Computed values

Formula & Symmetry & Method & net magnetisation per magnetic atom with non-collinear spins allowed [Bohr magnetons] \\
\hline
rhombohedral Mn$_3$K$_2$I$_8$ & #166 & r²SCAN+U+rVV10 & 5.00 \\